Computed values

Crystal; Space group; System; Theory; Shortest Co-Co distance (among the unstrained crystal's neighbours, at the highest stress) [Å]; Longest Co-Co distance (among the unstrained crystal's neighbours, at the highest stress) [Å]
Co; P6_3/mmc, hexagonal; shear plane (11-22), shear direction [11-2-3], remaining stresses zero; DFT-PBEsol; 2.36; 2.64